Compound; Symmetry; System; expt.; Functional; Remark; Surface energy [J/m²]
zinc-blende boron phosphide; -; (110) slab, 6.4 Å thick layer; -; PET-MAD-S 1.6 (machine-learned potential); -; 2.1
NiPd; #187; (11-20) slab, 6.8 Å thick layer; -; MEAM (force field); -; 1.6
rock-salt indium arsenide; -; (001) slab, 14.4 Å thick layer; InAs (F-43m): surface energy 0.43 J/m² (single crystal, (110) face, indentation); DFT-LDA; doubtful: it includes the strain energy of another functional's geometry; 0.5
InSb (indium antimonide); -; (110) slab, 7.0 Å thick layer; -; SevenNet-0 (machine-learned potential); -; 0.3